Computed values

Cu diffusion along the Σ7 (21-30)[0001] symmetric tilt grain boundary in hcp Ru
functional: RPBE
remark: the same calculation in r2SCAN missed its lab check
segregation energy from its most stable site in bulk Ru (negative if bound): -0.62 eV